Simulation summary

At the r²SCAN on r²SCAN+rVV10 geometries level, an unsupported (-111) nanosheet comprising 6 cationic layers of m-Hf0.5Zr0.5O2 (P21/c) (Hf and Zr in alternate planes, with 2 H2O taken up on each face, doped with 2 Y for Hf and 1 O vacancy per 44 Å² cell, dopants in the second cation layer at the face with the higher vacuum level before doping) (remark: the same calculation in r2SCAN+rVV10 missed its lab check) shows an yttrium segregation energy with respect to the slab center (negative values favor segregation) of -0.158 eV per Y.